Relaxed structures from a DFT study of a free-standing (011) film of 8 cation layers cut from monoclinic (P21/c) HfO2; with 3 × (O added as a peroxide) on each face per 37 Å² cell

They can include metastable forms, forms that only their symmetry keeps from distorting, and reference structures, such as a clean host or a free molecule. Many lattices were held, and may come from another functional. Learned potentials proposed many of the starting structures, and made any amorphous part.

A film (16 Hf and 38 O atoms), relaxed in r2SCAN+rVV10:
54
Lattice="5.0868 0 0 0.8486 7.3276 0 0 0 29.2" pbc="T T F"
O 1.68 2.627 6.985
O 1.337 5.554 7.008
O 3.652 7.058 7.069
O 3.759 0.41 7.973
O 0.558 2.697 7.962
Hf 1.785 0.911 8.343
Hf 2.146 4.232 8.324
O 1.564 6.28 8.287
O 3.983 4.743 8.945
O 2.788 2.459 9.354
Hf 5.004 6.416 9.658
O 0.154 0.993 9.949
Hf 4.592 3.001 10.03
O 1.087 4.523 10.103
O 3.225 7.18 10.171
O 3.536 3.762 11.586
O 5.667 6.436 11.687
Hf 1.314 0.609 11.763
O 0.684 2.643 11.861
Hf 1.735 4.581 12.131
O 3.085 1.186 12.624
O 2.855 6.172 12.762
Hf 4.205 2.752 13.348
O 5.261 4.692 13.617
Hf 4.63 6.729 13.61
O 0.258 0.885 13.72
O 2.441 3.625 13.908
O 2.666 0.076 15.186
O 4.836 2.795 15.376
Hf 1.312 4.284 15.487
O 5.774 6.33 15.5
Hf 0.896 0.939 15.752
O 2.029 2.507 16.441
O 3.075 4.85 16.364
Hf 4.207 6.436 16.966
O 4.434 1.068 17.278
Hf 3.771 3.073 17.354
O 5.343 4.549 17.41
O 2.444 7.301 17.498
O 2.622 3.742 18.904
O 4.863 6.468 18.993
Hf 0.532 0.715 19.085
O 4.94 2.702 19.292
Hf 0.906 4.654 19.449
O 2.381 1.244 19.766
O 2.079 6.248 19.982
Hf 3.203 2.849 20.785
Hf 3.844 6.818 20.804
O 4.323 4.719 20.888
O 4.846 0.475 21.146
O 1.721 4.114 21.36
O 3.793 1.16 21.941
O 1.496 2.746 21.886
O 4.196 5.382 22.215

A film (16 Hf and 38 O atoms), relaxed in r2SCAN+rVV10:
54
Lattice="5.0868 0 0 0.8486 7.3276 0 0 0 29.2" pbc="T T F"
O 1.582 5.509 6.992
O 1.799 2.532 7.091
O 3.939 6.8 7.641
O 0.609 2.649 7.988
O 3.858 0.624 8.113
O 1.569 6.253 8.281
Hf 2.139 4.18 8.432
Hf 1.816 0.896 8.513
O 3.986 4.629 9.049
O 2.739 2.435 9.549
Hf 4.974 6.419 9.613
O 0.227 1.001 10.058
Hf 4.573 2.986 10.19
O 1.073 4.521 10.181
O 3.257 7.16 10.28
O 3.525 3.78 11.709
O 5.653 6.43 11.756
Hf 1.302 0.603 11.876
O 0.67 2.651 11.978
Hf 1.705 4.596 12.223
O 3.082 1.192 12.712
O 2.835 6.175 12.871
Hf 4.187 2.762 13.464
O 5.247 4.696 13.714
Hf 4.624 6.73 13.692
O 0.249 0.892 13.818
O 2.419 3.621 14.008
O 2.659 0.086 15.281
O 4.835 2.806 15.477
Hf 1.312 4.299 15.588
O 5.768 6.336 15.579
Hf 0.889 0.941 15.847
O 3.09 4.854 16.429
O 2.007 2.512 16.573
Hf 4.209 6.447 17.06
O 4.409 1.055 17.337
Hf 3.777 3.088 17.434
O 5.36 4.588 17.508
O 2.406 7.262 17.606
O 2.713 3.845 19.024
O 4.852 6.501 19.089
Hf 0.499 0.696 19.163
O 4.936 2.704 19.247
Hf 0.934 4.608 19.537
O 2.303 1.237 19.839
O 1.955 6.282 20.248
Hf 3.304 2.785 20.852
O 4.375 4.744 20.909
Hf 3.793 6.793 20.869
O 4.532 0.998 21.233
O 1.329 3.284 21.221
O 2.284 3.968 22.123
O 3.409 1.069 22.208
O 4.597 5.471 22.189

A film (16 Hf and 38 O atoms), relaxed in r2SCAN+rVV10:
54
Lattice="5.0868 0 0 0.8486 7.3276 0 0 0 29.3" pbc="T T F"
O 1.577 5.5 6.997
O 1.797 2.524 7.097
O 3.934 6.792 7.646
O 0.604 2.639 7.992
O 3.853 0.615 8.119
O 1.564 6.244 8.287
Hf 2.133 4.171 8.438
Hf 1.811 0.887 8.517
O 3.98 4.619 9.054
O 2.732 2.426 9.557
Hf 4.968 6.409 9.617
O 0.221 0.993 10.062
Hf 4.566 2.978 10.197
O 1.066 4.512 10.186
O 3.251 7.151 10.283
O 3.518 3.774 11.716
O 5.648 6.422 11.759
Hf 1.297 0.596 11.877
O 0.663 2.644 11.983
Hf 1.697 4.587 12.231
O 3.077 1.185 12.712
O 2.828 6.168 12.876
Hf 4.177 2.758 13.47
O 5.24 4.688 13.722
Hf 4.62 6.72 13.691
O 0.244 0.887 13.816
O 2.409 3.61 14.019
O 2.668 0.08 15.28
O 4.832 2.803 15.483
Hf 1.305 4.297 15.609
O 5.772 6.33 15.578
Hf 0.899 0.932 15.83
O 3.097 4.85 16.424
O 2 2.505 16.587
Hf 4.228 6.43 17.068
O 4.414 1.045 17.317
Hf 3.78 3.094 17.422
O 5.364 4.595 17.54
O 2.408 7.244 17.584
O 2.675 3.866 19.016
Hf 0.511 0.712 19.102
O 4.86 6.505 19.113
O 4.857 2.696 19.238
O 2.345 1.264 19.743
Hf 0.958 4.608 19.683
O 1.947 6.398 20.245
Hf 3.267 2.802 20.782
Hf 3.793 6.846 20.861
O 4.362 4.773 21.013
O 1.225 3.074 21.181
O 4.474 1.051 21.308
O 1.992 4.226 21.653
O 3.281 1.165 22.203
O 4.346 5.518 22.303
